Simulation summary

crystal; space group; theory; incompressibility [GPa]
TaWMo3; I4mm; SevenNet-0 (machine-learned potential); 236
NaTaN2; I-42d; DFT-PBEsol; 69